Task: estimate the HSE12s result for orthorhombic CaMg<sub>5</sub>Cu<sub>2</sub>(100) surface in Immm, orthorhombic (10.2 Å thin film) (remark: doubtful: it includes the strain energy of another functional's geometry).
Answer: surface energy 0.78 J/m²